DFT results

With r2SCAN with the gap of HSE06, with independent particles, we obtain for PdMgO3 (R-3, No. 148) (gap: HSE06) a thickness giving an optical density (OD) of 3 at a wavelength of 193 nm of 46 nm, an optical constant n of the film at a wavelength of 193 nm of 1.48 and an Im(ñ) of the film at 193 nm of 2.37.
Calculations on Al2CaC2 (P-3m1, No. 164) (gap: HSE06) with r2SCAN with the gap of HSE06, with independent particles yield a thickness giving an optical density (OD) of 3 at a wavelength of 193 nm of 73 nm, an optical constant n of the film at a wavelength of 193 nm of 2.76 and an Im(ñ) of the film at 193 nm of 1.40.